Relaxed structures from a DFT study of the gas-phase protolysis TaCp(CO)4 + PH3 → Ta(PH2)(CO)4 + CpH

They can include metastable forms and fragments. Learned potentials proposed many of the starting structures.

A free molecule (4 C, 2 H, 4 O, 1 P and 1 Ta atoms, singlet), relaxed in ωB97X-D3(BJ):
12
pbc="F F F"
Ta 0.452 0.085 -0.055
C -0.663 1.807 0.28
O -1.252 2.773 0.463
C -0.952 0.238 -1.586
O -1.683 0.329 -2.464
C -0.483 -0.115 1.796
O -0.948 -0.224 2.839
C -0.643 -1.71 -0.09
O -1.211 -2.703 -0.114
P 2.833 0.452 -0.346
H 2.414 -0.569 0.643
H 2.136 -0.365 -1.368

The products' complex (9 C, 8 H, 4 O, 1 P and 1 Ta atoms, singlet), relaxed in ωB97X-D3(BJ):
23
pbc="F F F"
Ta -0.088 0.273 0.51
C -0.548 -1.872 -0.2
H -0.941 -2.626 0.481
C -1.285 -1.032 -1.096
H -2.372 -1.092 -1.179
C -0.392 -0.712 -2.284
H -0.399 -1.521 -3.045
C 0.923 -0.687 -1.519
H 1.866 -0.313 -1.92
C 0.854 -1.635 -0.488
H 1.699 -2.103 0.017
C -0.507 1.818 -0.889
O -0.694 2.665 -1.631
C -0.309 1.893 1.978
O -0.412 2.724 2.747
C -2.076 0.085 1.242
O -3.158 -0.055 1.583
C 0.757 -0.787 2.164
O 1.235 -1.335 3.044
P 2.179 1.552 0.663
H 2.459 1.607 2.053
H -0.641 0.224 -2.799
H 1.849 2.929 0.569
